DFT results

| crystal | space group | system | method | remark | energy of formation [eV per atom] | experiment |
|---|---|---|---|---|---|---|
| Al<sub>6</sub>As<sub>5</sub>P | Pm, no. 6 | - | r2SCAN | - | -0.65 | - |
| tantalum chromium carbide TaCrC<sub>2</sub> | R-3m, no. 166 | - | LDA | - | -0.24 | - |
| Mo<sub>2</sub>SeTe<sub>7</sub>W<sub>2</sub> | Pm, no. 6 | - | r²SCAN+rVV10 | - | -0.23 | - |
| calcium titanium palladium phosphide CaTiPd<sub>4</sub>P<sub>4</sub> | C2/m, no. 12 | - | r2SCAN | - | -0.71 | - |
| Au<sub>3</sub>PS<sub>3</sub> | R3c, no. 161 | - | PBEsol | - | -0.04 | - |
| Hf2ZrSiO8 | Pmm2 | - | PBE | doubtful: it includes the strain energy of another functional's geometry | -2.99 | - |
| TiZn<sub>2</sub> intermetallic | I4/mmm, no. 139 | - | PBEsol | - | -0.20 | - |
| platinum iridium silicide PtIrSi<sub>2</sub> | P2<sub>1</sub>/m, no. 11 | - | PBE | - | -0.74 | - |
| lead scandium tantalate | Pmm2, no. 25 | - | r²SCAN+rVV10 | doubtful: it includes the strain energy of another functional's geometry | -2.66 | - |
| Al4AsP3 | P-43m | - | PBE+D3(BJ) | - | -0.58 | - |
| Co<sub>3</sub>Pd intermetallic | Pmm2, no. 25 | - | PET-OMat-S (machine-learned potential) | - | 0.06 | - |
| I<sub>6</sub>MnO<sub>18</sub>Rb<sub>2</sub> | R-3, no. 148 | - | PBE+U | - | -1.14 | - |
| Au<sub>5</sub>Ga intermetallic | R32, no. 155 | - | MACE-MPA-0 (machine-learned potential) | - | -0.05 | - |
| BCuGaS<sub>4</sub> | I-4, no. 82 | - | PBE | - | -0.39 | - |
| indium monosulfide | I4/mcm, no. 140 | - | PET-OMat-S (machine-learned potential) | - | -0.45 | InS (Pnnm): formation enthalpy = -140.6 kJ/mol (298 K) |
| SeTeZr | P-6m2, no. 187 | - | PBE+D3(BJ) | - | -0.97 | - |
| BrI<sub>3</sub>Pb<sub>2</sub> | P3m1, no. 156 | - | LDA | doubtful: it includes the strain energy of another functional's geometry | -0.99 | - |
| BrHgI | P-4m2, no. 115 | - | PBEsol+D3 | doubtful: it includes the strain energy of another functional's geometry | -0.61 | - |
| scandium gallium nitride Sc<sub>6</sub>GaN<sub>7</sub> | R-3m, no. 166 | - | PBE | - | -1.64 | - |
| wurtzite boron nitride | - | - | PBE | - | -1.16 | formation enthalpy = -262 kJ/mol (w-BN (wurtzitic), 298 K, derived from measured w-BN to h-BN transformation enthalpy, differential scanning calorimetry) |
| CoNi intermetallic | Pm-3m, no. 221 | - | revTPSS | doubtful: it includes the strain energy of another functional's geometry | 0.16 | - |
| cubic perovskite lead zirconate | - | Pmmm initial structure | r2SCAN | doubtful: it includes the strain energy of another functional's geometry | -2.72 | - |
| hafnium tantalum selenide HfTa<sub>3</sub>Se<sub>8</sub> | I-42m, no. 121 | - | PBEsol | - | -0.48 | - |
| Na5MnO4 | Pmn21 | spins ferromagnetic | PBE | - | -1.45 | - |
| hafnium oxide | C2/m, no. 12 | - | PBE | doubtful: it includes the strain energy of another functional's geometry | -3.40 | HfO2 (phase not stated): formation enthalpy = -271 kcal/mol (298 K) |
| IrNi<sub>2</sub>CuAl<sub>2</sub> intermetallic | P-4m2, no. 115 | - | MACE-MPA-0 (machine-learned potential) | - | -0.13 | - |
| AlAsGaN | P1, no. 1 | - | PET-OMAD-S (machine-learned potential) | - | -0.33 | - |
| CaBe2Ge2-type As<sub>2</sub>Pt<sub>2</sub>Sr | - | - | r2SCAN | doubtful: it includes the strain energy of another functional's geometry | -0.85 | - |
| silver gallium antimonide Ag<sub>6</sub>GaSb | Pmm2, no. 25 | - | SevenNet-l3i5 (machine-learned potential) | - | 0.01 | - |
| NbW<sub>2</sub>Ta intermetallic | P4mm, no. 99 | - | PET-OMat-S (machine-learned potential) | - | -0.05 | - |
| tin tungsten oxide SnWO<sub>5</sub> | I4mm, no. 107 | - | PBE | doubtful: it includes the strain energy of another functional's geometry | -1.72 | - |
| cobalt zinc chromium oxide CoZn<sub>3</sub>Cr<sub>8</sub>O<sub>16</sub> | C222, no. 21 | - | PBE+U | - | -2.23 | - |